| Crystal | Symmetry | Theory | Remark | Net magnetic moment [μB/atom] |
|---|---|---|---|---|
| Mn₂PtNi₉ | P4/mmm, no. 123 | WC | - | 1.01 |
| CrNiSTe | P3m1, no. 156 | GGA-PBE | doubtful: the run may have ended in a false, metastable or unconverged electronic or spin state | 0.00 |